p(2×2)-reconstructed clean Ge(100) with buckled dimers, recoil ejection of Ge from the surface, kick 25° from the outward normal at a random open azimuth to the Ge atom, which has 3 Ge-Ge bonds to the surface and is outermost, 1.28 nm² cell at 0 K, one trajectory after a recoil of 6.147 eV; r²SCAN molecular dynamics; max. Ge restoring force 3.02 eV/Å; upward displacement of the Ge atom at maximum force 0.99 Å; polar ejection angle θ as the Ge clears the surface 57 deg; kinetic energy of the outgoing germanium atom transverse to the surface normal as it comes free 0.42 eV; substrate kinetic energy as the germanium atom escapes from the surface 0.19 eV; max. displacement in the slab as the Ge gets clear 0.79 Å